DFT results

the gas-phase dissociation GaF2Cl → GaF2 + Cl by PBE0-D3(BJ)//ωB97X-D3(BJ) (remark: not checked against measurements) → bond strength (BDE, 0 K) 4.05 eV
dissociation of AsO2Br into AsO2 and Br in the gas phase by PBE0-D3(BJ)//ωB97X-D3(BJ) (remark: not checked against measurements) → bond strength (BDE, 0 K) 2.12 eV
gas-phase dissociation Rh(EtCp) → Rh + EtCp by ωB97M-V//ωB97X-D3(BJ) (remark: not checked against measurements; a ground state's spin is unsure; an atom's spin-orbit lowering may be too small) → bond strength (BDE, 0 K) 3.22 eV
the gas-phase dissociation InMe2(SiMe3) → InMe(SiMe3) + CH3 by PBE0-D3(BJ)//ωB97X-D3(BJ) (remark: not checked against measurements) → bond strength (BDE, 0 K) 2.55 eV
gas-phase dissociation Pt(PMe3) → Pt + PMe3 by PBE0-D3(BJ)//ωB97X-D3(BJ) (remark: not checked against measurements; includes a large, rough spin-orbit shift; a ground state's spin is unsure) → bond strength (BDE, 0 K) 3.20 eV
the gas-phase dissociation VO(OiPr)3 → V(OiPr)3 + O by PBE0-D3(BJ)//ωB97X-D3(BJ) (remark: not checked against measurements) → bond strength (BDE, 0 K) 5.93 eV
the gas-phase dissociation Si(NMe2) → Si + NMe2 by r2SCAN-D4//ωB97X-D3(BJ) (remark: not checked against measurements) → bond strength (BDE, 0 K) 3.80 eV
dissociation of TaCl4(NC4H8) into TaCl3(NC4H8) and Cl in the gas phase, ligand: pyrrolidino by B2GP-PLYP-D3(BJ)//ωB97X-D3(BJ) (remark: not checked against measurements) → bond strength (BDE, 0 K) 4.03 eV
dissociation of AlCl2(OH2) into AlCl(OH2) and Cl in the gas phase by ωB97M-V//ωB97X-D3(BJ) (remark: not checked against measurements) → bond strength (BDE, 0 K) 3.33 eV
gas-phase dissociation SnMe(OH)3 → SnMe(OH)2 + OH by ωB97M-V//ωB97X-D3(BJ) (remark: not checked against measurements) → bond strength (BDE, 0 K) 3.91 eV
gas-phase dissociation HfCp2(NH2)2 → HfCp(NH2)2 + Cp by PBE0-D3(BJ)//ωB97X-D3(BJ) (remark: not checked against measurements) → bond strength (BDE, 0 K) 3.84 eV
the gas-phase dissociation GeMeF → GeF + CH3 by r2SCAN-D4//ωB97X-D3(BJ) (remark: not checked against measurements) → bond strength (BDE, 0 K) 2.61 eV
gas-phase dissociation Fe(C4H6)(CO)2 → Fe(CO)2 + 1,3-C4H6, ligand: butadiene by PBE0-D3(BJ)//ωB97X-D3(BJ) (remark: not checked against measurements; a ground state's spin is unsure) → bond strength (BDE, 0 K) 2.04 eV
the gas-phase dissociation W(O)H2 → WH2 + O by ωB97M-V//ωB97X-D3(BJ) (remark: not checked against measurements) → bond strength (BDE, 0 K) 7.54 eV
the gas-phase dissociation SiHClBr2 → SiClBr2 + H by PBE0-D3(BJ)//ωB97X-D3(BJ) (remark: not checked against measurements) → bond strength (BDE, 0 K) 3.57 eV
the gas-phase dissociation PO2I → POI + O by B2GP-PLYP-D3(BJ)//ωB97X-D3(BJ) (remark: not checked against measurements) → bond strength (BDE, 0 K) 4.97 eV
gas-phase dissociation Ru(allyl)Cl(CO)2 → RuCl(CO)2 + allyl by ωB97M-V//ωB97X-D3(BJ) (remark: not checked against measurements) → bond strength (BDE, 0 K) 2.27 eV
dissociation of CF3SO3H into CF3SO3 and H in the gas phase, parent molecule: trifluoromethanesulfonic acid by r2SCAN-D4//ωB97X-D3(BJ) (remark: not checked against measurements) → bond strength (BDE, 0 K) 4.26 eV
gas-phase dissociation Ru(EtCp) → Ru + EtCp by B2GP-PLYP-D3(BJ)//ωB97X-D3(BJ) (remark: not checked against measurements; an atom's spin-orbit lowering may be too small) → bond strength (BDE, 0 K) 3.44 eV
the gas-phase dissociation HfF2(NH3) → HfF2 + NH3 by r2SCAN-D4//ωB97X-D3(BJ) (remark: not checked against measurements; the spin-orbit correction may lower a closed shell slightly too much) → bond strength (BDE, 0 K) 0.98 eV
dissociation of MgI2 into MgI and I in the gas phase by ωB97M-V//ωB97X-D3(BJ) (remark: not checked against measurements) → bond strength (BDE, 0 K) 3.36 eV
the gas-phase dissociation CoCp(NH3) → CoCp + NH3 by ωB97M-V//ωB97X-D3(BJ) (remark: not checked against measurements) → bond strength (BDE, 0 K) 1.29 eV
homolytic cleavage of the Os–F bond in gaseous OsF by CCSD(T)//ωB97X-D3(BJ) (remark: not checked against measurements; includes a large, rough spin-orbit shift) → bond strength (BDE, 0 K) 4.24 eV
the gas-phase dissociation AlH(nBu) → AlH + nBu by ωB97M-V//ωB97X-D3(BJ) (remark: not checked against measurements) → bond strength (BDE, 0 K) 1.64 eV
gas-phase dissociation TaCl2(OMe) → TaCl(OMe) + Cl by CCSD(T)//ωB97X-D3(BJ) (remark: not checked against measurements; a ground state's spin is unsure) → bond strength (BDE, 0 K) 4.69 eV
gas-phase dissociation SiEt3Cl → SiEt3 + Cl by PBE0-D3(BJ)//ωB97X-D3(BJ) (remark: not checked against measurements) → bond strength (BDE, 0 K) 4.98 eV
dissociation of WBr2 into WBr and Br in the gas phase by PBE0-D3(BJ)//ωB97X-D3(BJ) (remark: not checked against measurements) → bond strength (BDE, 0 K) 3.88 eV
dissociation of SiOCl2 into SiCl2 and O in the gas phase by CCSD(T)//ωB97X-D3(BJ) (remark: not checked against measurements) → bond strength (BDE, 0 K) 5.46 eV
dissociation of VS2 into VS and S in the gas phase by CCSD(T)//ωB97X-D3(BJ) (remark: not checked against measurements; some of this molecule's thresholds have a large triples correction; spin-contaminated) → bond strength (BDE, 0 K) 4.34 eV
gas-phase dissociation SiMe2F2 → SiMe2F + F by B2GP-PLYP-D3(BJ)//ωB97X-D3(BJ) (remark: not checked against measurements) → bond strength (BDE, 0 K) 6.96 eV
the gas-phase dissociation Mo(CO)5(CNMe) → Mo(CO)4(CNMe) + CO, CNMe: methyl isocyanide by PBE0-D3(BJ)//ωB97X-D3(BJ) (remark: not checked against measurements) → bond strength (BDE, 0 K) 1.74 eV
dissociation of RuCl(CO)4 into Ru(CO)4 and Cl in the gas phase by PBE0-D3(BJ)//ωB97X-D3(BJ) (remark: not checked against measurements) → bond strength (BDE, 0 K) 2.84 eV